First-principles data

1. Pb4SSe2Te in R3m: GGA-PBEsol calculated Eg 0.5 eV
2. fluorite CdF2: HSE calculated Eg 5.1 eV [measured: band gap = 8.0 eV (approximate value)]
3. CsRbLiRhBr6 in P3m1, -1.5% biaxial strain parallel to (11-20): HSE calculated Eg 2.8 eV
4. InNbO4 in Cmcm: HSE calculated Eg 4.9 eV
5. Ti4Cr in I4/m, +3% biaxial strain parallel to (001): HSE12s calculated Eg 0.0 eV
6. AlBN2 in R3m, [0001] axis strained uniaxially by +0.75%: GGA-PBEsol calculated Eg 2.7 eV
7. In2AlN3 in P3m1, [0001] axis strained uniaxially by -1.5%: GLLB-SC calculated Eg 1.2 eV
8. Mg3CdO4 in R-3m: r²SCAN calculated Eg 2.9 eV